Cu3MnO4 (Fmmm, #69)
functional: GGA-PBEsol
remark: doubtful
ΔEf: -0.83 eV atom⁻¹

CuMoTi2 (P4/mmm, #123), substitutional Mg on the Ti site, substituted fraction x = 1/16
functional: GGA-PBEsol
substitution energy E_sub: 1.09 eV